Calculated properties

Calculations on monoclinic intermetallic SrAuZn11 (C2/m) with DFT-r2SCAN yield an electrons per atom (filled shells, Au 5d) of 9.8, a band centre from the Fermi level (filled shells, Au 5d) of -5.35 eV, an electrons per atom (filled shells, Zn 3d) of 10 and a band centre from the Fermi level (filled shells, Zn 3d) of -7.64 eV.

With r2SCAN+rVV10, we obtain for C18H17NO4 (P-1) an electrons per atom (filled shells, C 2p) of 2.7, a band centre from the valence band top (filled shells, C 2p) of -5.55 eV, an electrons per atom (filled shells, H 1s) of 0.7, a band centre from the valence band top (filled shells, H 1s) of -6.07 eV, an electrons per atom (filled shells, O 2p) of 4.4 and a band centre from the valence band top (filled shells, O 2p) of -4.66 eV.